Simulation summary

| formula | symmetry | system | functional | remark | calculated Eg [eV] | measured |
|---|---|---|---|---|---|---|
| Hf6ZnBi2 | P-62m | - | HSEsol | - | 0.0 | - |
| InGa₃P₄ | P3m1 | -2% biaxial strain in the (10-10) plane | GAM | - | 1.2 | - |
| Y₂Au₂In | P4/mbm | - | WC | - | 0.0 | - |
| LiNaBi₂Te₄ | P2/m | - | PBE0 | - | 2.2 | - |
| ZrNi₄Sb | F-43m | +2.4% biaxial strain in the (001) plane | hybrid DFT (HSE06) | - | 0.0 | - |
| NbVRu₃Si₂ | R3m | +1% biaxial strain in the (0001) plane | AM05 | - | 0.0 | - |
| MnCdS₂ | P-4m2 | - | hybrid DFT (HSE06) | not the ground state | 2.1 | Mn0.5Cd0.5S (alloy): optical gap 2.24 eV (powder, direct-gap plot, (αhν)^2, diffuse reflectance Tauc plot) |
| Hf₂TiS₆ | R-3 | at 2 GPa | DFT (LDA) | - | 0.2 | - |
| alpha-manganese(II) sulfate | - | - | DFT (r2SCAN) | - | 2.7 | - |
| SiBi₄Te₇ | P-3m1 | - | hybrid DFT (HSE06) | - | 0.9 | - |
| C14H4S12 | P-1 | +1.2% biaxial strain in the (010) plane | rVV10 | - | 1.0 | - |
| Ba2Ag2SnSe4S | Cm | - | DFT-PBEsol | - | 0.0 | - |
| B-tantala | C2/c | +0.5% biaxial strain in the (001) plane | GW (G₀W₀@r²SCAN) | - | 4.7 | unstrained Ta2O5 (phase not stated): band gap 3.9 eV |
| TmMn₂Ge₂ | I4/mmm | -3% biaxial strain in the (110) plane | HSE03 | - | 0.0 | - |
| Ti₂CoAl₅ | P4/mmm | - | DFT (r2SCAN) | - | 0.0 | - |
| CoPd3Ni4 | I4/mmm | - | DFT (r2SCAN) | - | 0.0 | - |
| C2Cl4N3P | Cmcm | +1.5% biaxial strain in the (010) plane | HSE06+D3 | - | 5.0 | - |
| Ba₂HgAs₂ | Cmc2₁ | -1.6% biaxial strain in the (001) plane | M08-SO | - | 1.8 | - |
| TiPd | P4/nmm | on the lattice of TiAu | MN15-L | - | 0.0 | - |
| UNi₄Zn | F-43m | +2.4% biaxial strain in the (001) plane | DFT-PBEsol | - | 0.0 | - |
| SrLa₂Te₂F₄ | I4/mmm | +2% uniaxial strain along [001] | LAK | - | 1.2 | - |
| Na₂SnTe₃ | Cmc2₁ | - | hybrid DFT (HSE06) | - | 1.8 | - |
| CuAg₃Hg₂Si₂S₈ | P1 | at 0.5 GPa | AM05 | - | 0.8 | - |
| BeHgZn₂S₃Se | Cm | - | RS-DDH | - | 2.3 | - |
| WCo₄Rh₄ | Cm | +2% biaxial strain in the (100) plane | HSE12 | - | 0.0 | - |
| LuMoO4 | C2/c | - | vdW-DF | - | 0.0 | - |
| CH₃SiNO | Pnma | - | r²SCANh+SOC | - | 7.0 | - |
| InAl₄PSb₄ | I-4 | - | GW (G₀W₀@HSE06) | - | 1.8 | - |
| MgLi₂SiTe₄ | I-42m | - | HSEsol | - | 2.2 | - |
| aluminium phosphate | P2₁ | - | HSE06@PBE | - | 7.5 | AlPO4 (phase not stated): optical gap 8.1 eV |
| Ge2H6O2S | Cmcm | -1.5% uniaxial strain along [010] | DD-r²SCANH | - | 5.8 | - |
| WRu₄Ag₃ | I4/mmm | - | DFT (r2SCAN) | - | 0.0 | - |